Calculated properties

Crystal	System	Functional	Remark	Activation barrier with respect to the separately adsorbed reactants [eV]
the reaction CHC(C)O* + O* → CC(C)O* + OH* on Mo(321)	-	optB88-vdW//rev-vdW-DF2	the same calculation in rev-vdW-DF2 missed its lab check	1.99
reaction Ir(acac)* + H* → Ir* + Hacac* on Ir(111)	Hacac: acetylacetone (enol), acac: acetylacetonate	r2SCAN+rVV10//rev-vdW-DF2	the same calculation in rev-vdW-DF2 missed its lab check; only an estimate, as no saddle converged	1.82
hfac* + CH3CH2OH* → Hhfac* + CH3CH2O* on Cu(111)	Hhfac: hexafluoroacetylacetone (enol), hfac: hexafluoroacetylacetonate	RPBE//rev-vdW-DF2	a lower minimum lies just before the saddle	1.06
the reaction Me-amd* + O* → CH3NC(CH2)NCH3* + OH* on Ru(10-11)	Me-amd: N,N'-dimethylacetamidinate	optB88-vdW//rev-vdW-DF2	the same calculation in rev-vdW-DF2 missed its lab check; the barrier may be too low, as DFT didn't follow the whole path	1.28
reaction W((CH3)3CN)2(N(CH3)2)2* + O* → W((CH3)3CN)2(CH3NCH2)(N(CH3)2)* + OH* on W(110)	-	RPBE//rev-vdW-DF2	-	2.00
the reaction CH2C(O)O* + O* → CHC(O)O* + OH* on Rh(111)	-	r2SCAN+rVV10//rev-vdW-DF2	the same calculation in rev-vdW-DF2 missed its lab check; the slab's lower magnetic state isn't used	1.83
*AlH3Cl + *RhCl2 → *AlH2Cl + *RhHCl2 on the mixed Al/Rh-terminated RhAl(110) surface	-	rev-vdW-DF2	this method missed its lab check; only an estimate, as no saddle converged; further bonds break past the saddle	0.71
the reaction Al(N(CH3)2)2* + Ti(CH3)Cl3* → Al(N(CH3)2)2Cl* + Ti(CH3)Cl2* on Al-terminated γ-TiAl(110)	-	optB88-vdW//rev-vdW-DF2	the same calculation in rev-vdW-DF2 missed its lab check; close to its periodic image, so may depend on the cell's size; a lower minimum lies just before the saddle	0.52
the reaction NH3* + Br* → NH2* + HBr* on Si-terminated ZrSi2(021) (axes c < a < b)	-	optB88-vdW//rev-vdW-DF2	the same calculation in rev-vdW-DF2 missed its lab check	1.35
step in which adsorbed Sc(CH3)Br2 and adsorbed H react to give adsorbed ScBr2 and adsorbed CH4 on Al/Sc-terminated Al3Sc(111)	-	rev-vdW-DF2	this method missed its lab check; the saddle is only one stage's, and another may be higher; DFT didn't follow the whole path	0.82
surface reaction Mo(OH)Cl4(ads) + H(ads) → MoCl4(ads) + H2O(ads) on Si-terminated hexagonal MoSi2(10-11)	-	RPBE//rev-vdW-DF2	the surface itself rearranges; the saddle is only one stage's, and another may be higher; DFT didn't follow the whole path	1.95